Ti3SnH in #221, neutral H vacancy defect (Vac_{H}), 35-atom cell by r2SCAN -> density of states N(E) averaged over approximately EF ± 0.4 eV 0.982 states/eV per atom
Sr2MgIr4Ge3 in #115, Zn substituting for Mg (Zn_{Mg}), 1 in 4 by r²SCAN+SOC -> density of states N(E) averaged over approximately EF ± 0.4 eV 0.376 states/eV per atom
Nb4WSe10 in #8 by SCAN+rVV10 -> density of states N(E) averaged over approximately EF ± 0.4 eV 0.589 states/eV per atom
IrAl3 in #194, Pt substituting for Ir (Pt_{Ir}), 25% Pt by r2SCAN -> density of states N(E) averaged over approximately EF ± 0.4 eV 0.154 states/eV per atom
Ag3Cu2 in #139, Ni substituting for Cu (Ni_{Cu}), 1 in 10 by PBEsol -> density of states N(E) averaged over approximately EF ± 0.4 eV 0.311 states/eV per atom
AuInSn in #216, Zn substituting for In (Zn_{In}), 1 in 8 by HSE06 (remark: doubtful) -> density of states N(E) averaged over approximately EF ± 0.4 eV 0.272 states/eV per atom
dizirconium silicide in #140, Ti substituting for Si (Ti_{Si}), 1 in 8 by r2SCAN -> density of states N(E) averaged over approximately EF ± 0.4 eV 0.709 states/eV per atom
CSi2Ge in #31 by BEEF-vdW -> density of states N(E) averaged over approximately EF ± 0.4 eV 0.082 states/eV per atom, mixing enthalpy with respect to Pmmn CSi3 and Pmmn CGe3 20.77 meV atom⁻¹
La6GeTe5 in C2/m by r2SCAN -> density of states N(E) averaged over approximately EF ± 0.4 eV 0.545 states/eV per atom
La4BiTe7 in P-4m2 by v2-sregTM (remark: doubtful) -> density of states N(E) averaged over approximately EF ± 0.4 eV 0.201 states/eV per atom
PtAg8 in #139 by PBEsol -> density of states N(E) averaged over approximately EF ± 0.4 eV 0.245 states/eV per atom
YMn2Si in #160 by optPBE-vdW -> density of states N(E) averaged over approximately EF ± 0.4 eV 0.809 states/eV per atom
Ca2GaBi4 in #139 by r2SCAN (remark: doubtful) -> density of states N(E) averaged over approximately EF ± 0.4 eV 0.402 states/eV per atom
LaCu4P3 in P4/mmm, As substituting for P (4-fold site), 1 in 12 by LDA -> density of states N(E) averaged over approximately EF ± 0.4 eV 0.357 states/eV per atom
In3Ga3P2Sb4 in #8, Pb substituting for In (Pb_{In}) (site 1 of 3), 1 in 9 by r²SCAN+SOC -> density of states N(E) averaged over approximately EF ± 0.4 eV 0.134 states/eV per atom
MgYAu2 in #194 by mBEEF -> density of states N(E) averaged over approximately EF ± 0.4 eV 0.501 states/eV per atom
Pu4BiSb3 in #221 by PBEsol -> density of states N(E) averaged over approximately EF ± 0.4 eV 3.650 states/eV per atom, spin polarisation in the vicinity of the Fermi level 93.97 %, frequency of the highest optical mode at Γ in the computed cell 137.5 cm^-1, maximum local spin moment 4.871 Bohr magnetons, mixing enthalpy with respect to Fm-3m PuBi and Fm-3m PuSb 4.925 meV atom⁻¹
ordered Hf0.5Ti0.5Se1.5Te0.5 in #11, neutral antisite Te on the Hf sublattice (Te_{Hf}), 24-atom cell by EV93 -> density of states N(E) averaged over approximately EF ± 0.4 eV 0.347 states/eV per atom
Pb4SeS2 in C2/m by PBEsol -> density of states N(E) averaged over approximately EF ± 0.4 eV 0.342 states/eV per atom, mixing enthalpy with respect to R-3m Pb4S3 and R-3m Pb4Se3 1.218 meV atom⁻¹
Y8Te in #189, Lu substituting for Y (Lu_{Y}) (12-fold site), 1 in 24 by PBEsol -> density of states N(E) averaged over approximately EF ± 0.4 eV 1.262 states/eV per atom
Ba3Nb2O7 in I4/mmm, Fe substituting for Nb, 1 in 4 by PBEsol -> density of states N(E) averaged over approximately EF ± 0.4 eV 0.208 states/eV per atom, spin polarisation in the vicinity of the Fermi level -58.40 %, total magnetization of the cell 3.72 Bohr magnetons, maximum local spin moment 3.545 Bohr magnetons
VSnGe in #153 by PBEsol+SOC -> density of states N(E) averaged over approximately EF ± 0.4 eV 0.638 states/eV per atom, maximum local spin moment 0.311 Bohr magnetons, maximum absolute site-resolved orbital moment m_orb 0.000 Bohr magnetons
CeNiB4 in #139 by TM -> density of states N(E) averaged over approximately EF ± 0.4 eV 0.841 states/eV per atom
Ti3AlN2 MAX phase by PBEsol -> density of states N(E) averaged over approximately EF ± 0.4 eV 0.454 states/eV per atom
MgHfPtZn in #216 by PBEsol -> density of states N(E) averaged over approximately EF ± 0.4 eV 0.408 states/eV per atom
Pd4Co3CuO8 in R-3m by SOGGA11 -> density of states N(E) averaged over approximately EF ± 0.4 eV 0.511 states/eV per atom, spin polarisation in the vicinity of the Fermi level -14.13 %, maximum local spin moment 0.686 Bohr magnetons
CoNiCuAl3 in #99 by PBEsol -> density of states N(E) averaged over approximately EF ± 0.4 eV 0.356 states/eV per atom, spin polarisation in the vicinity of the Fermi level 6.92 %, maximum local spin moment 0.409 Bohr magnetons
Ba4Ag3Ga in Pmm2, neutral Ba vacancy (next to 6 Ag and 1 Ga), 32-atom cell by vdW-DF-C09 -> density of states N(E) averaged over approximately EF ± 0.4 eV 0.734 states/eV per atom
Sr2Mg5Si3 in #99, neutral interstitial H atom (H_{i}), 30-atom cell by r²SCAN+D3(BJ)-ATM -> density of states N(E) averaged over approximately EF ± 0.4 eV 0.229 states/eV per atom
Hf3Co in Cmcm by r2SCAN -> density of states N(E) averaged over approximately EF ± 0.4 eV 1.113 states/eV per atom
Zr2PdCu3In2 in #115 by r2SCAN -> density of states N(E) averaged over approximately EF ± 0.4 eV 0.271 states/eV per atom
PtPdNi2Si2 in #99, neutral antisite Pd on the Si sublattice (Pd_{Si}) (next to 4 Ni, 4 Pd and 1 Pt), 24-atom cell by LAK -> density of states N(E) averaged over approximately EF ± 0.4 eV 0.477 states/eV per atom